Calculated properties

| Compound | System | Method | Remark | Result |
|---|---|---|---|---|
| MgZnO2 (Pmc21) with 12.5% of the Mg sites occupied by Mo (2.6×10²¹ cm⁻³) | ordered alloy, periodic array of neutral dopants, at the undoped r2SCAN lattice, site symmetry 1, no spin-orbit coupling | LAK on r2SCAN geometries | not checked against measurements; the host is distorted throughout the cell; another form is close in energy, and other methods may prefer it | calculated mean energy of the second-lowest majority-spin impurity band in the gap (above the valence band edge) 1.99 eV; calculated bottom of the second-lowest majority-spin impurity band in the gap (above the valence band edge) 1.74 eV; calculated top of the second-lowest majority-spin impurity band in the gap (above the valence band edge) 2.10 eV; filling of the second-lowest majority-spin impurity band in the gap 100 %; share on Mo of the second-lowest majority-spin impurity band in the gap 54 %; share on Mo's neighbors of the second-lowest majority-spin impurity band in the gap 21 % |
| Zn-site-doped ZnO (P63mc, [Re]/([Re]+[Zn]) = 2.78%, N_Re = 1.2×10²¹ cm⁻³) | q = 0 dopants in a periodic supercell, undoped-host r2SCAN lattice parameters, 1 site symmetry, scalar-relativistic | LAK on r2SCAN geometries | not checked against measurements; another form is close in energy, and other methods may prefer it | calculated mean energy of the second-lowest majority-spin impurity band in the gap (above the valence band edge) 1.04 eV; calculated bottom of the second-lowest majority-spin impurity band in the gap (above the valence band edge) 0.66 eV; calculated top of the second-lowest majority-spin impurity band in the gap (above the valence band edge) 1.19 eV; filling of the second-lowest majority-spin impurity band in the gap 100 %; share on Re of the second-lowest majority-spin impurity band in the gap 52 %; share on Re's neighbors of the second-lowest majority-spin impurity band in the gap 23 % |